Simulation summary

r2SCAN meta-GGA predicts that CaAu4As2 [R-3m, no. 166] has a nearest-neighbour bond length d(Au–As) of 2.62 angstrom and a nearest-neighbour bond length d(Ca–As) of 3.14 angstrom.
r2SCAN meta-GGA gives Sr2NiRuZn6 [R-3m, no. 166] a nearest-neighbour bond length d(Ni–Zn) of 2.32 angstrom, a nearest-neighbour bond length d(Ru–Zn) of 2.45 angstrom and a nearest-neighbour bond length d(Sr–Zn) of 3.33 angstrom.
r2SCAN meta-GGA predicts that Hf2Pt2AlSb [I-42d, no. 122] has a nearest-neighbour bond length d(Hf–Pt) of 2.64 angstrom, a nearest-neighbour bond length d(Pt–Al) of 2.68 angstrom and a nearest-neighbour bond length d(Pt–Sb) of 2.75 angstrom.
r²SCAN+U predicts that Ca3Cu2Ni(PO4)4 [P21, no. 4] has a nearest-neighbour bond length d(P–O) of 1.51 angstrom, a nearest-neighbour bond length d(Cu–O) of 1.90 angstrom, a nearest-neighbour bond length d(Ni–O) of 2.00 angstrom and a nearest-neighbour bond length d(Ca–O) of 2.29 angstrom.
r2SCAN meta-GGA predicts that Cm2SeS [R-3m, no. 166] has a closest curium–sulfur separation of 2.79 angstrom and a closest curium–selenium separation of 2.96 angstrom.
r2SCAN meta-GGA predicts that ZnIn5Ga4 [C2/m, no. 12] has a nearest-neighbour bond length d(Zn–Ga) of 2.63 angstrom, a Ga–Ga nearest-neighbor distance of 2.77 angstrom and a nearest-neighbour bond length d(In–Ga) of 2.87 angstrom.
r²SCAN+rVV10 predicts that K2VS3 [P-1, no. 2] has a nearest-neighbour bond length d(V–S) of 2.14 angstrom and a nearest-neighbour bond length d(K–S) of 3.18 angstrom.
r2SCAN meta-GGA predicts that Mg2RuGa3 [R-3m, no. 166] has a nearest-neighbour bond length d(Ru–Ga) of 2.56 angstrom and a nearest-neighbour bond length d(Mg–Ga) of 2.94 angstrom.